A Sn vacancy (V_Sn) in rutile stannic oxide (P4_2/mnm, #136) (net magnetization 2 μB (q = -2), 1 μB (q = -3)) was studied in HSE06 hybrid DFT (remark: one charge is never the lowest (negative U)), where its triple acceptor level (-2/-3) above Ev equals 2.20 eV and its triple acceptor level (-2/-3) below Ec equals 0.66 eV.
Ni substituting for W adjacent to V_Se in free-standing monolayer 2H-WSe2 was studied in dielectric-dependent range-separated hybrid r²SCAN (remark: such values missed their lab check), where its double acceptor level (-1/-2) above Ev equals 2.64 eV, its double acceptor level (-1/-2) below Ec equals -0.06 eV and its vacuum-referenced (-1/-2) charge transition level equals -3.13 eV.
A Pd-for-Pb substitution (Pd_Pb) in rhombohedral Pb2ZrTiO6 (PZT 50/50) (R3m, #160) (Wyckoff 3a site, 9-fold coordinated by O, mean neighbour distance 2.77 Å) was studied in HSE06 hybrid DFT (remark: a lower state may be missing; less sure for a partly filled d or f shell; the host's gap is unsure), where its acceptor level (0/-1) above Ev equals 2.39 eV, its acceptor level (0/-1) below Ec equals 1.53 eV, its double acceptor level (-1/-2) above Ev equals 2.85 eV and its double acceptor level (-1/-2) below Ec equals 1.07 eV.
A Rh-for-Ga substitution (Rh_Ga) in alpha-gallium(III) oxide was studied in r²SCAN with HSE06 band edges (remark: less sure for a partly filled d or f shell; the carriers may be the host's own; a charge may not be stable; the host's gap may be too narrow), where its triple donor level (+3/+2) above Ev equals 0.65 eV and its triple donor level (+3/+2) below Ec equals 3.99 eV.
A Ti-for-La substitution (Ti_La) in A-type lanthana (net magnetization 0 μB (q = -1), 1 μB (q = -2)) was studied in r2SCAN meta-GGA (remark: the spin is unsure; this method missed its lab check), where its double acceptor level (-1/-2) above Ev equals 4.10 eV and its double acceptor level (-1/-2) below Ec equals 0.12 eV.
Within r2SCAN meta-GGA, an As–Be defect pair (As_B–Be_B) in c-boron arsenide (minimum-energy configuration at every charge state) (remark: not checked against measurements) is found to have a donor level (+1/0) above Ev of 0.82 eV, a dε(+1/0)/dP, referenced to the VBM of 5 meV/GPa and a pressure coefficient of the depth of the (+1/0) charge transition level below the conduction band edge of -12 meV/GPa.
A Hf–O defect pair (Hf_In–O_i) in monoclinic InGaZnO4 (IGZO) (P2/m, #10) (ordered cation arrangement, at the In site with 6 O nearest neighbours, mean distance 2.19 Å, net magnetization 0 μB in charge state +1 and 1 μB in charge state 0, metastable structure in charge state +1) was studied in r2SCAN meta-GGA (remark: one charge is never the lowest (negative U); this method missed its lab check), where its donor level (+1/0) above Ev equals 1.25 eV and its donor level (+1/0) below Ec equals 0.54 eV.
Within DD-RSH-CAM, interstitial Ru in WO3 (P21/c) (remark: a lower state may be missing; a less sure level; less sure for a partly filled d or f shell; an unsure finite-size correction; this method missed its lab check) is found to have a transition level (+6/+5) above Ev of 1.23 eV and a transition level (+6/+5) below Ec of 2.63 eV.
Within HSE06 hybrid DFT, a Mg–Ti defect pair (Mg_Si–Ti_Si) in β-silicon nitride (net magnetization 0 μB (q = -2), 1 μB (q = -3)) (remark: the pair isn't bound at some charges) is found to have a triple acceptor level (-2/-3) above Ev of 4.95 eV and a triple acceptor level (-2/-3) below Ec of 0.82 eV.
Within HSE06 hybrid DFT, interstitial B in zinc-blende CdTe (F-43m) (remark: a lower state may be missing; spin-orbit coupling matters here, and is left out; this method missed its lab check) is found to have a transition level (+3/+1) above Ev of 0.43 eV and a transition level (+3/+1) below Ec of 1.15 eV.
Within r2SCAN meta-GGA, a Ga–S defect pair (Ga_Si–S_O) in α-quartz silicon dioxide (P3_221, #154) (minimum-energy configuration at every charge state) (remark: not checked against measurements) is found to have an acceptor level (0/-1) above Ev of 2.06 eV, a dε(0/-1)/dP, referenced to the VBM of 54 meV/GPa and a pressure coefficient of the depth of the (0/-1) charge transition level below the conduction band edge of 39 meV/GPa.
Within r²SCAN+rVV10 with HSE06 band edges, a Sn-for-S substitution (Sn_S) in triclinic Ge4SeS3 (P-1, #2) (ordered compound, not a random alloy, Wyckoff site 2i, 3 × Ge at d_avg = 2.43 Å) is found to have a donor level (+1/0) above Ev of 0.32 eV and a donor level (+1/0) below Ec of 1.30 eV.
A Zr-for-Bi substitution (Zr_Bi) in rhombohedral bismuth(III) selenide was studied in DD-RSH-CAM + a hydrogenic model with r²SCAN's band mass (remark: spin-orbit coupling matters here, and is left out; less sure for a partly filled d or f shell; this method missed its lab check), where its donor level (+1/0) above Ev equals 0.75 eV and its donor level (+1/0) below Ec equals 0.00 eV.
Interstitial P in rhombohedral BaTiO3 (R3m) was studied in r²SCAN with HSE06 band edges (remark: a lower state may be missing; an unsure finite-size correction; the host's gap is unsure), where its transition level (+5/+3) above Ev equals 1.65 eV and its transition level (+5/+3) below Ec equals 2.31 eV.
Within r²SCAN with HSE06 band edges, a P-for-Mg substitution (P_Mg) in cubic MgZn3Se4 (P-43m, #215) (alloy with ordered site occupancies) (remark: the host's gap may be too narrow) is found to have a donor level (+1/0) above Ev of 1.74 eV, a donor level (+1/0) below Ec of 0.90 eV, an acceptor level (0/-1) above Ev of 2.13 eV and an acceptor level (0/-1) below Ec of 0.50 eV.
A N–N defect pair (N_O–N_O) in cubic scandia (minimum-energy configuration at every charge state) was studied in r2SCAN meta-GGA (remark: not checked against measurements), where its double donor level (+2/+1) above Ev equals 1.99 eV, its dε(+2/+1)/dP, referenced to the VBM equals -22 meV/GPa and its pressure coefficient of the depth of the (+2/+1) charge transition level below the conduction band edge equals 30 meV/GPa.
A Pd interstitial defect (Pd_i) in YAG (yttrium aluminum garnet) (Ia-3d, #230) was studied in HSE06 hybrid DFT (remark: a lower state may be missing; less sure for a partly filled d or f shell; the host's gap may be too narrow; this method missed its lab check), where its triple donor level (+3/+2) above Ev equals 0.74 eV, its triple donor level (+3/+2) below Ec equals 5.54 eV, its double donor level (+2/+1) above Ev equals 2.60 eV, its double donor level (+2/+1) below Ec equals 3.68 eV, its donor level (+1/0) above Ev equals 3.37 eV and its donor level (+1/0) below Ec equals 2.92 eV.
A W–vacancy defect pair (W_Hf–V_Hf) in monoclinic hafnia (net magnetization 1 μB (q = -1), 0 μB (q = -2)) was studied in HSE06 hybrid DFT (remark: one charge is never the lowest (negative U)), where its double acceptor level (-1/-2) above Ev equals 1.49 eV and its double acceptor level (-1/-2) below Ec equals 4.23 eV.
Within HISS, an Au–Li defect pair (Au_Si–Li_i) in diamond cubic silicon (net magnetization 1 μB (q = -1), 0 μB (q = -2)) (remark: this method missed its lab check) is found to have a double acceptor level (-1/-2) above Ev of 1.33 eV and a double acceptor level (-1/-2) below Ec of 0.09 eV.
An I-for-S substitution (I_S) in cubic Zn4SeS3 (P-43m, #215) (alloy with ordered site occupancies) was studied in DD-RSH-CAM + a hydrogenic model with r²SCAN's band mass (remark: this method missed its lab check), where its donor level (+1/0) above Ev equals 3.67 eV and its donor level (+1/0) below Ec equals 0.03 eV.
B on Nb's site in ferroelectric LiNbO3 (R3c) was studied in HSE06 hybrid DFT (remark: the host's gap is unsure), where its transition level (+3/-2) above Ev equals 2.00 eV and its transition level (+3/-2) below Ec equals 3.13 eV.
Within HISS, Zn on Hf's site in HfSiO4 (I41/amd) (net spin 2 μB at charge +2 and 1 μB at charge +1) (remark: the same atoms are lower as another defect; this method missed its lab check) is found to have a double donor level (+2/+1) above Ev of 0.62 eV and a double donor level (+2/+1) below Ec of 7.59 eV.
Ga on Zn's site next to a vacancy of Zn in wurtzite ZnO (P63mc) (net spin 1 μB at charge 0 and 0 μB at charge -1) was studied in DD-r²SCAN, where its acceptor level (0/-1) above Ev equals 1.31 eV and its acceptor level (0/-1) below Ec equals 2.04 eV.
Within DD-r²SCAN, a Sc-for-Zr substitution (Sc_Zr) in monoclinic zirconium dioxide (net magnetization 1 μB (q = 0), 0 μB (q = -1)) (remark: the same atoms are lower as another defect; the host itself traps this carrier about as well) is found to have an acceptor level (0/-1) above Ev of 1.04 eV and an acceptor level (0/-1) below Ec of 4.97 eV.
An Al–Y defect pair (Al_Ge–Y_Ge) in α-quartz germania (minimum-energy configuration at every charge state) was studied in r2SCAN meta-GGA (remark: not checked against measurements), where its acceptor level (0/-1) above Ev equals 1.77 eV, its dε(0/-1)/dP, referenced to the VBM equals 16 meV/GPa and its pressure coefficient of the depth of the (0/-1) charge transition level below the conduction band edge equals 25 meV/GPa.
Within r2SCAN meta-GGA, a H interstitial defect (H_i) in cubic ZnTe (zinc telluride) (F-43m, #216) (net magnetization 1 μB (q = 0), 0 μB (q = -1)) (remark: one charge is never the lowest (negative U); this method missed its lab check) is found to have an acceptor level (0/-1) above Ev of 0.42 eV and an acceptor level (0/-1) below Ec of 1.38 eV.
A B interstitial defect (B_i) in fluorite cerium dioxide was studied in DD-RSH-CAM (remark: r2SCAN misplaces the host's 4f levels; a lower state may be missing; this method missed its lab check), where its triple donor level (+3/+2) above Ev equals 3.00 eV, its triple donor level (+3/+2) below Ec equals 2.13 eV, its double donor level (+2/+1) above Ev equals 3.40 eV and its double donor level (+2/+1) below Ec equals 1.74 eV.
Within HSE06 hybrid DFT, Be on C's site next to Be on C's site in C (Fd-3m) (in its lowest form at each charge) is found to have an acceptor level (0/-1) above Ev of 1.23 eV, a dε(0/-1)/dP, referenced to the VBM of 6 meV/GPa and a pressure coefficient of the depth of the (0/-1) charge transition level below the conduction band edge of 0 meV/GPa.
Within HSE06 hybrid DFT, a Ga–Ga defect pair (Ga_Mg–Ga_Mg) in rock-salt magnesia (minimum-energy configuration at every charge state) (remark: the pair may not be bound; not checked against measurements) is found to have a transition level (+2/0) above Ev of 5.28 eV, a dε(+2/0)/dP, referenced to the VBM of 38 meV/GPa and a pressure coefficient of the depth of the (+2/0) charge transition level below the conduction band edge of 27 meV/GPa.
Within DD-r²SCAN, Li on Ga's site next to interstitial F in wurtzite GaN (P63mc) (net spin 0 μB at charge -1 and 1 μB at charge -2) is found to have a double acceptor level (-1/-2) above Ev of 2.12 eV and a double acceptor level (-1/-2) below Ec of 1.57 eV.
an extra Ga atom in silicon-rich hydrogenated amorphous silicon nitride (SiN:H) with 13% H (mean over cells' lowest sites) was studied in HSE06 on r²SCAN geometries (remark: not checked against measurements; the glass is a bond-switching model), where its donor level (+1/0) above Ev equals 2.23 eV.
When ZnS (phase not stated) is measured, the defect level above the valence band is 720 meV (for Ag, acceptor). An Ag-for-Zn substitution (Ag_Zn) in zinc-blende ZnS (net magnetization 1 μB (q = 0), 0 μB (q = -1)) was studied in DD-r²SCAN, where its acceptor level (0/-1) above Ev equals 0.80 eV and its acceptor level (0/-1) below Ec equals 3.14 eV.